With DFT (r2SCAN), we obtain for an O atom (bonded to 3 Ga and 1 Zn; to 3 Ga without the defect; 3.60 Å from the defect) at interstitial H (charge -1; as a hydroxyl; nearest metals Ga at 2.3 Å, Zn at 2.4 Å, Zn at 2.6 Å, Zn at 2.7 Å and Zn at 3.0 Å) in amorphous gallium zinc oxide with an atomic Ga:Zn ratio of 1:2 (remark: such values missed their lab check; a learned potential made the glass; metals trap two of the electrons, and in HSE06 such forms are almost never as stable as charge +1; includes a lasting rearrangement of the glass) a quadrupole coupling C_Q of ¹⁷O of 3.84 MHz and a field-gradient asymmetry η of 0.55.
With LAK on r²SCAN geometries, we obtain for an O atom (bonded to 2 In and 2 Zn; 3.46 Å from the defect) at an O vacancy (charge 0; the missing O was bonded to 2 In and 2 Zn; nearest metals In at 1.7 Å, Zn at 2.1 Å, Zn at 2.4 Å, In at 2.6 Å and Zn at 3.2 Å) in amorphous indium zinc oxide with an atomic In:Zn ratio of 1:2 (remark: such values missed their lab check; a learned potential made the glass; it may ionize in a larger cell) a quadrupole coupling C_Q of ¹⁷O of 1.63 MHz.
With r²SCAN molecular dynamics, we obtain for the F recoil in AlF₃ (α-AlF3 structure, bonded to 2 Al, 176-atom cell at 0 K, kicked about 3° off [10-10], 49° from pointing at a bonded neighbour, on a line that passes 0.3 Å from the F atom 5.0 Å ahead, one trajectory after a recoil of 29.7 eV) a distance of the struck atom from its site (at 3.24 fs) of 0.56 Å, a distance of the struck atom from its site (at 4.55 fs) of 0.77 Å, a distance of the struck atom from its site (at 6.56 fs) of 1.08 Å, a distance of the struck atom from its site (at 9.47 fs) of 1.45 Å, a distance of the struck atom from its site (at 14.13 fs) of 1.82 Å and a distance of the struck atom from its site (at 20.36 fs) of 2.16 Å.
Calculations on an O atom (bonded to 2 In and 2 Ga at 1.85 to 2.39 Å) in amorphous In-Ga-Zn oxide (In:Ga:Zn = 2:1:1) (defect-free, quenched sample 8) with r²SCAN with semicore states (remark: such values missed their lab check; a learned potential made the glass) yield a quadrupole coupling C_Q of ¹⁷O of -3.05 MHz.